First-principles data

At the r2SCAN with HSE06 band edges level, a Ru-on-Al substitution (RuAl) in luzonite Ga₀.₇₅Al₀.₂₅As [P4̄3m] (ordered phase of the alloy) shows a maximum stable charge state of 1 e. According to collision theory for hard spheres 5 Å across, the gas-phase oxidative addition Rh(Me-amd)(CO) + SiH2Cl2 → Rh(Me-amd)(SiH2Cl)Cl(CO) (Me-amd: N,N'-dimethylacetamidinate) (remark: not checked against measurements; no saddle was found, and the real rate may be far lower; may be far slower at low pressure) has a log10 of an upper limit on the rate constant (cm³ molecule⁻¹ s⁻¹) at 100 °C in the high-pressure limit of -9.6, a log10 of an upper limit on the rate constant (cm³ molecule⁻¹ s⁻¹) at 200 °C in the high-pressure limit of -9.5, a log10 of an upper limit on the rate constant (cm³ molecule⁻¹ s⁻¹) at 300 °C in the high-pressure limit of -9.5 and a log10 of an upper limit on the rate constant (cm³ molecule⁻¹ s⁻¹) at 400 °C in the high-pressure limit of -9.4. At the DFT (PBEsol) level, Fe_3 cluster on the clean AlN(101̄0) surface (without surface reaction) (remark: the same calculation in r2SCAN+rVV10 missed its lab check; the heaped form may be barely stable, or a saddle) shows an E(heaped or upright) − E(flat-lying) of 1.11 eV. According to r2SCAN meta-GGA, the Si–vacancy complex (SiHf–VO) in monoclinic HfO₂ [P2₁/c] (at the O site with 3 Hf neighbors (average distance 2.08 Å), spin moment 0 μB in the 0 charge state and 1 μB in the -1 charge state) (remark: one vibration describes it poorly; from an extrapolated curve; such values missed their lab check) has a Huang–Rhys S of the final charge state -1 after a vertical transition at the geometry of charge state 0 of 49. At the DD-PBE0 on r2SCAN geometries level, an extra In atom in hydrogenated amorphous silicon carbonitride (SiCN:H) with 21% H (charge +3, Fermi level at mid-gap, mean over cells' lowest sites) (remark: not checked against measurements; the glass is a bond-switching model; the guest binds to a flaw of the glass in some cells; the glass settled further in some cells) shows an E_sol vs. isolated In atom of 1.43 eV. At the DFT (PBEsol) level, the band of the antisymmetric Si-C stretch of CH3 bonded to Si (mixed with the rock of CH3 bonded to Si; 2 modes per cell) at the reacting site after the step SiMe3(NMe2) → SiMe3* + NMe2* on bare aluminum (111) substrate (cell area 1.1 nm²) (remark: such values missed their lab check in r2SCAN+rVV10; the product may have lower forms) shows an intensity-weighted ⟨ν̃_harm⟩ of 656 cm⁻¹. At the HSE06 hybrid DFT level, the B–Na complex (BMg–NaMg) in rock-salt MgO (charge +1, spin 1/2, about C1 symmetry, nucleus: Mg with 6 O at 2.02 to 2.12 Å, 2.11 Å from the atom with the most spin) shows a net unpaired spin inside the atomic Voronoi polyhedron of 0.003 electrons, a s contribution to the site's PAW-sphere spin magnetisation of -0.002 electrons, a p-projected spin magnetization within the atom's PAW sphere of 0.001 electrons and a d-projected spin magnetization within the atom's PAW sphere of 0.002 electrons. According to G0W0@ωB97X-D3(BJ)//ωB97X-D3(BJ), gaseous MoHF2 (name: difluorohydridomolybdenum) (remark: not checked against measurements) has an electron binding energy of occupied level 7, numbered downward from the highest with degenerate levels taken together of 15.3 eV, an electron binding energy of occupied level 8, numbered downward from the highest with degenerate levels taken together of 16.0 eV, an electron binding energy of occupied level 9, numbered downward from the highest with degenerate levels taken together of 16.4 eV, an electron binding energy of occupied level 10, numbered downward from the highest with degenerate levels taken together of 35.8 eV and an electron binding energy of occupied level 11, numbered downward from the highest with degenerate levels taken together of 36.3 eV. At the DD-r2SCAN + one-dimensional multiphonon theory with HSE06 coupling level, Ir on Ga's site in zinc-blende GaP [F-43m] (net spin 1 μB at charge +1 and 0 μB at charge 0) (remark: the spin is unsure; a lower electronic state was found; from an extrapolated curve; such values missed their lab check badly, and real capture can be far faster) shows a direct non-radiative multiphonon capture cross-section for holes at 300 K, defect initially in charge state 0 of 3.8e-18 cm². According to r2SCAN meta-GGA, a Ga atom (bonded to 6 O; 3.34 Å from the defect) at an O vacancy holding one H (charge +1; as H on metal; the missing O was bonded to 4 In; nearest metals In at 2.2 Å, In at 2.4 Å, In at 2.6 Å, In at 2.7 Å and Ga at 2.9 Å) in a-In-Ga-O (cation ratio In:Ga = 3:1) (remark: not checked against measurements; a learned potential made the glass; without the cell's charged background, about 0.2 eV higher per unit of positive charge; with the core hole its sign may differ) has a Ga 1s XPS binding energy shift (initial-state approximation) referenced to the mean of all Ga sites in the defect-free film of 0.00 eV and a defect-induced initial-state shift in the Ga 1s binding energy of the same atom of 0.14 eV. At the LDA on r2SCAN+rVV10 geometries level, a shorted capacitor of wurtzite Al0.86B0.14N (0001) between N-ended WN(0001) electrodes (8 cation planes thick, ordered alloy with zigzag chains of the rarer cation, NiAs-type WN strained to fit the film, abrupt single-domain model) (remark: the same calculation in r2SCAN+rVV10 missed its lab check; the electrode is strained by up to 5.5%; an electrode reconstructed; includes any change in the interface's bonding) shows an n-type SBH difference between polarization states (away from minus toward the electrode) of -0.44 eV. At the HSE06 ΔSCF level, an N atom (bonded to 1 H at 1.01 Å and 2 Si at 1.76 to 1.77 Å; 2.4 Å from the defect's centre; 1.2 Å into the amorphous Si3N4 from the interface) at an N vacancy (charge -1; 2.2 Å into the amorphous Si3N4 from the interface) in a stack of Si3N4 on Si(111) (remark: atoms' shifts narrowly missed their lab check; one small model of the interface) shows a N 1s chemical shift relative to the same atom in the absence of the defect of -0.34 eV.